r²SCAN run on B3AlN3As [Amm2, #38], pressurized to 1.5 GPa finished: crystal density = 4.052 g/cc, average nearest-neighbor distance ⟨dNN⟩ = 1.618 Å, ⟨dNN⟩ (N site, 4-fold coordination) = 1.739 Å
DSH run on Ge2O3 [R-3] finished: calculated VBM–CBM gap = 4.67 eV
WC run on YVO4 (yttrium orthovanadate) [Cmcm, #63] (remark: doubtful: it includes the strain energy of another functional's geometry) finished: ΔE relative to I41/amd = 94.26 meV/atom
MACE-MPA-0 (machine-learned potential) run on TaFeRh2 [P4/mmm, #123] finished: elastic stiffness coefficient c44 = 132.0 GPa, Voigt-Reuss-Hill Poisson ratio ν_VRH = 0.297, longitudinal sound velocity vl (polycrystalline) = 5.525 km/s, isotropic aggregate VS = 2.968 km/s, Debye characteristic temperature from elastic data = 406.6 K